compound; symmetry; system; functional; ΔE_sub [eV]
A15 niobium-germanium; Pm-3n, cubic; substitutional Zr on the Nb site (Zr_Nb), substitution level 1/24; PBE; 0.2